Calculated properties

When AlSb (F-43m) is measured, the band gap is 1.58 eV (indirect). According to r²SCAN, AlSb (aluminum antimonide) (P4/nmm, #129) has a theoretical band gap of 0.00 eV. According to r²SCAN, Sr2HfNbO6 (I4/m, #87) (-2.25% biaxial (100) strain at constant perpendicular cell length) has a density of states within about 0.2 eV of the Fermi level of 0.239 states/eV per atom, an energy relative to the unstrained cell of 19.94 meV/atom and a mean in-plane stress, positive in tension of -10.90 GPa. According to HSE, MgFBr (P6_3/mmc, #194) ([1-100] axis strained uniaxially by +2.4%) has a theoretical smallest direct gap of 5.151 eV. According to GGA-PBEsol, PtCrO2 (C2/m, #12) has a volume of 10.7 Å³ per atom.